{"compound": "(010) monoclinic AgAuS2 surface", "space_group": "C2/m, #12", "system": "slab thickness = 5.4 Å", "method": "GGA-PBEsol", "surface energy σ [J/m²]": 1.07}